DFT results

crystal & space group & system & method & remark & surface energy γ [J/m^2] \\
\hline
(10$\bar{1}$0)-oriented Cl2 Cu1 K1 surface & R$\bar{3}$m & slab thickness = 9.8 Å & HISS & doubtful: it includes the strain energy of another functional's geometry & 0.2 \\
(010)-oriented O4 Sc1 Y1 surface & Cm & slab thickness = 5.3 Å & r2SCAN & - & 1.5 \\
(100)-oriented Al1 Ca1 Pt2 Sc1 surface & I$\bar{4}$m2 & slab thickness = 6.2 Å & r2SCAN & - & 1.2 \\
Co4ZnAl5 & P4/mmm & (110) surface, 4.0 Å film & MACE-MPA-0 (machine-learned potential) & - & 1.8 \\
(010)-oriented Al4 Co1 Ti1 surface & Amm2 & slab thickness = 9.8 Å & EAM (force field) & - & 1.1 \\
(100)-oriented Ga1 In5 Sb6 surface & C2 & slab thickness = 13.7 Å & HSE06 & doubtful: it includes the strain energy of another functional's geometry & 0.4 \\
(001)-oriented Cu4 Ni4 Zn1 surface & I4/mmm & slab thickness = 7.1 Å & vdW-DF3-opt1 & doubtful: it includes the strain energy of another functional's geometry & 2.2 \\
CuGePSe & R3m & (11-20) surface, 13.4 Å film & r2SCAN & - & 0.6 \\
(010)-oriented monoclinic RhBi$_{2}$ surface & - & slab thickness = 6.8 Å & HSE06 & doubtful: it includes the strain energy of another functional's geometry & 0.8 \\
(110)-oriented Ag1 La2 Mg4 Pt1 surface & Amm2 & slab thickness = 9.7 Å & SCAN+rVV10 & doubtful: it includes the strain energy of another functional's geometry & 1.3 \\
Nb2Rh5Pt5 & C2/m & (100) surface, 10.4 Å film & HSE06 & doubtful: it includes the strain energy of another functional's geometry & 2.4 \\
(010)-oriented ordered In$_{0.2}$Ga$_{0.8}$As$_{0.2}$Sb$_{0.8}$ surface & Cm & slab thickness = 8.6 Å & PBEsol & - & 0.5 \\
(010)-oriented Au1 K1 Se1 surface & Cmcm & slab thickness = 16.3 Å & SevenNet-l3i5 (machine-learned potential) & - & 0.1 \\
(110)-oriented Al1 Co2 Ir1 surface & P4/mmm & slab thickness = 5.5 Å & MACE-MPA-0 (machine-learned potential) & - & 2.2 \\
(001)-oriented Cr1 Ga5 Ti6 surface & Immm & slab thickness = 18.0 Å & PBEsol & - & 1.7 \\
(010)-oriented ordered Hg$_{0.4}$Zn$_{0.6}$Se$_{0.6}$Te$_{0.4}$ surface & Cm & slab thickness = 6.3 Å & r2SCAN & - & 0.3 \\